Computed values

[HSE06 hybrid DFT] monoclinic Rb2NaLuF6 (space group P21/c, no. 14): formation energy = -3.40 eV atom⁻¹
[r2SCAN+rVV10] orthorhombic Rb3K11Br14 (space group Imm2, no. 44): total magnetic moment per atom = 0.00 μB/atom